* Mo-doped ZnO (P63mc, 1.39% of Zn sites substituted, 5.9×10²⁰ cm⁻³), neutral dopants in a periodic supercell, lattice constants fixed at the undoped r2SCAN values, 3m site symmetry, without SOC: TASK on r2SCAN geometries (remark: the same calculation in HSE06 missed its lab check) computed shift in band-gap energy when the undoped host is given as many electrons, balanced by a uniform positive background charge -0.061 eV, absorption-edge blueshift for the pristine host with as many added electrons and a uniform compensating background 1.230 eV, optical mass of the pristine host at the same free-electron density with compensating jellium 0.458 m_0, unscreened free-carrier plasma energy of the undoped crystal with as many electrons and a uniform neutralising background 1.88 eV
* R3m γ-InSe with 6.25% Cl_Se (Cl concentration 1.1×10²¹ cm⁻³), bulk layered crystal, charge-neutral dopants in a periodic supercell, site adjacent to 3 In (upper half of its layer in z), lattice of the undoped host from r2SCAN+rVV10, spin-orbit omitted: LAK on r2SCAN+rVV10 geometries (remark: the same calculation in HSE06 missed its lab check) computed shift in band-gap energy when the undoped host is given as many electrons, balanced by a uniform positive background charge -0.001 eV
* BAs (F-43m) at 6.25% Te occupancy of the As site (2.3×10²¹ Te atoms per cm³), periodic charge-neutral doping, pristine r2SCAN lattice constants, SOC not included: LAK on r2SCAN geometries (remark: the same calculation in HSE06 missed its lab check) computed shift in band-gap energy when the undoped host is given as many electrons, balanced by a uniform positive background charge -0.019 eV, optical mass of the pristine host at the same free-electron density with compensating jellium 0.419 m_0, unscreened free-carrier plasma energy of the undoped crystal with as many electrons and a uniform neutralising background 2.74 eV
* 2H-MoSe2 (P63/mmc) with Sb on 6.25% of the Se sites (2.0×10²¹ cm⁻³), bulk layered crystal, periodic array of neutral dopants, at the undoped r2SCAN+rVV10 lattice, no spin-orbit coupling: r2SCAN on r2SCAN+rVV10 geometries (remark: the same calculation in HSE06 missed its lab check) computed ΔE_g (undoped host, same hole density, jellium background) 0.016 eV
* La-substituted cubic SrTiO3 (Pm-3m) ([La] = 6.2×10²⁰ cm⁻³, 3.7% of Sr sites), periodic charge-neutral doping, pristine r2SCAN lattice constants, SOC not included: LAK on r2SCAN geometries (remark: the same calculation in HSE06 missed its lab check; forms that distort the whole host were lower) computed shift in band-gap energy when the undoped host is given as many electrons, balanced by a uniform positive background charge 0.053 eV, optical mass of the pristine host at the same free-electron density with compensating jellium 0.750 m_0, unscreened free-carrier plasma energy of the undoped crystal with as many electrons and a uniform neutralising background 1.07 eV
* manganese-doped InP (F-43m) with a dopant concentration of 6.1×10²⁰ atoms/cm³ (3.12% of the indium replaced), neutral-dopant supercell, cell held at the pristine r2SCAN+rVV10 lattice, point symmetry -43m at the site, spin-orbit coupling omitted: LAK on r2SCAN geometries (remark: the same calculation in HSE06 missed its lab check) computed ΔE_g (undoped host, same hole density, jellium background) 0.009 eV, blue shift of the absorption edge of the undoped host at the same hole concentration in jellium 0.324 eV, optical mass of the pristine host at the same hole density with compensating jellium 0.554 m_0, ħω_p (unscreened, undoped host with jellium background, equal hole density) 1.24 eV
* selenium-doped BAs (F-43m) with a dopant concentration of 5.7×10²⁰ atoms/cm³ (1.56% of the arsenic replaced), periodic charge-neutral doping, pristine r2SCAN lattice constants, SOC not included: r2SCAN meta-GGA (remark: the same calculation in HSE06 missed its lab check) computed shift in band-gap energy when the undoped host is given as many electrons, balanced by a uniform positive background charge -0.005 eV, optical mass of the pristine host at the same free-electron density with compensating jellium 0.330 m_0, unscreened free-carrier plasma energy of the undoped crystal with as many electrons and a uniform neutralising background 1.54 eV
* Be-substituted 3C-SiC (F-43m) at a doping level of 3.0×10²¹ atoms/cm³ (6.25% of Si lattice positions), neutral dopants in a periodic supercell, lattice constants fixed at the undoped r2SCAN values, -43m site symmetry, without SOC: TASK on r2SCAN geometries (remark: the same calculation in HSE06 missed its lab check; another form is close in energy, and other methods may prefer it) computed ΔE_g (undoped host, same hole density, jellium background) 0.163 eV, optical mass of the pristine host at the same hole density with compensating jellium 0.739 m_0, ħω_p (unscreened, undoped host with jellium background, equal hole density) 3.36 eV